EuAl in Pmmn
functional: r²SCAN
largest site-resolved magnetic moment: 7.00 μB
net magnetization: 1.59 T
magnitude of the spin polarisation of the Fermi-level density of states: 62 %
energy gain of the FM state over the most stable alternative spin configuration: 12 meV per magnetic atom

orthorhombic La₃CoSi₂ in Pnma
functional: r²SCAN
V/N: 25 Å³ per atom

Mn3Ge5 in P-4n2
functional: r²SCAN
V/N: 15 Å³ per atom

tetragonal Zn₄TeSe₃ in I4̄2m
functional: r²SCAN
theoretical density: 5.39 g cm⁻³
E_hull (compound itself excluded from the hull): 15 meV atom⁻¹
cohesive energy: 2.73 eV/atom

NiRh4Si2 in R-3m, (11-20) surface
functional: r²SCAN
workfunction: 4.8 eV

monoclinic ZrS₃ in P2₁/m
functional: G0W0 with the Bethe-Salpeter equation (from r2SCAN)
lowest direct exciton energy (G0W0+BSE): 2.09 eV
calculated binding energy of the exciton associated with the optical gap: 0.25 eV

CaV2O5 in Pmmn
functional: PBEsol+DMFT at 600 K
proportion of states on the magnetic ions at that gap's poorer edge: 84 %

Li3SbO4 in P2/c
functional: r²SCAN
G: 64 GPa
modulus of elasticity: 158 GPa